Computed values

According to BEEF-vdW, K3BAsP in Cc has a V/N of 31 Å3/atom.